gas-phase reaction CoCp(CO)2 + Si(NH2)4 → Co(NHSi(NH2)3)(CO)2 + CpH, second reactant: a molecular model of an amino group; surface modeled: silicon nitride
functional: PBE0-D3(BJ)//ωB97X-D3(BJ)
remark: not checked against measurements; another of the model's groups binds in the highest saddle, which may lie too low
activation enthalpy at 298 K relative to the separated reactants on the singlet surface: 115.9 kJ/mol

gas-phase silylation Cu(P(CH3)3)Cp + SiH4 → Cu(P(CH3)3)(SiH3) + CpH
functional: ωB97M-V//ωB97X-D3(BJ)
remark: not checked against measurements
activation enthalpy at 298 K relative to the separated reactants on the singlet surface: 125.0 kJ/mol

the gas-phase reaction Cu(OiPr) → CuH + Me2CO
functional: PBE0-D3(BJ)
remark: not checked against measurements
enthalpy of activation, ΔH‡, at T = 298 K for one step: 97.3 kJ/mol
entropy of activation at 298 K and 1 bar (one step): -6 J/(mol K)

the gas-phase reaction ZnH(NiPr2) → ZnH(NHiPr) + propene
functional: ωB97M(2)//PBE0-D3(BJ)
remark: not checked against measurements
enthalpy of activation, ΔH‡, at T = 298 K for one step: 265.6 kJ/mol